According to DFT (r2SCAN), WZrGe [Pnma, #62] has a lattice constant a of 7.029 Å, a lattice constant b of 3.580 Å and a lattice constant c of 8.325 Å.
According to DFT (r2SCAN), a (100)-oriented slab of Fe₄YGe₂ (about 7 Å thick, with Sn for the outermost Ge) (remark: doubtful) has a work function of 4.6 eV.
At the DFT-LDA level, NbPtSi [Pnma] shows a density of states within about 0.4 eV of the Fermi level of 0.576 states/eV per atom.
According to hybrid DFT (HSE06), the (11-20) face of HgSnS₂ [P-3m1, #164] (5.4 Å film) has a calculated smallest direct gap of 1.526 eV.
According to rev-vdW-DF2, a neutral interstitial H atom (Hᵢ) in KRb₄I₅ [Immm, #71] (30-atom cell) has a net spin moment of the cell of 1 μB.
At the vdW-DF3-opt2 level, Sn2SeSTe2 [Pm] (remark: doubtful: it includes the strain energy of another functional's geometry) shows an energy of mixing from SnSTe and SnSeTe in the P21/m structure of 0.980 meV/atom.
According to DFT (r2SCAN), Zn₂CaSb₂ [Amm2, #38] has a density of states within about 0.2 eV of the Fermi level of 0.080 states/eV per atom.
At the DFT (r2SCAN) level, CoRh4PtNi2 [Cm] shows a formation energy of 0.0 eV per atom.
At the DFT (r2SCAN) level, the (0 1 0) face of W₃NbTa₂ [Cmmm, #65] (20.4 Å film) shows a work function of 4.8 eV.
At the hybrid DFT (HSE06) level, the neutral Zr vacancy (V_{Zr}) (site 3 of 3) in Zr₂S₃ [P-31c, #163] (40-atom cell, Zr-rich) (remark: doubtful: it includes the strain energy of another functional's geometry) shows a formation energy of 3.0 eV.
According to PET-OMat-S+D3(BJ) (machine-learned potential), SnRb₂Br₂Cl₄ [I4/mmm, #139] has a volume of 31 Å³ per atom.
At the SevenNet-l3i5 (machine-learned potential) level, RuTiSr₄O₈ [Cmmm, #65] shows a bulk modulus of 125 GPa.
At the r2SCAN+rVV10 level, a neutral N interstitial in NbIrCo4 [F-43m] (24-atom cell, from the pure elements) (remark: doubtful: it includes the strain energy of another functional's geometry) shows a formation energy of 1.2 eV.
According to DFT (r2SCAN), La substituting for Y in Y3InO [P63/mmc] (16.7% La) has a lattice constant a of 6.872 Å, a lattice constant c of 5.621 Å, a mean distance from the doped site to its 2 nearest neighbours of 2.619 Å and a change in volume per atom of 3.358 %.
At the DFT (r2SCAN) level, P replacing As (P_{As}) in NiNbBaAs₂ [I-4m2, #119] (1 in 10) shows a density of states within about 0.4 eV of the Fermi level of 0.650 states/eV per atom.
According to DFT (PBEsol), the (1 0 0) face of Ag₂Mg₅Ca [Immm, #71] (5.4 Å film) has a work function of 3.5 eV.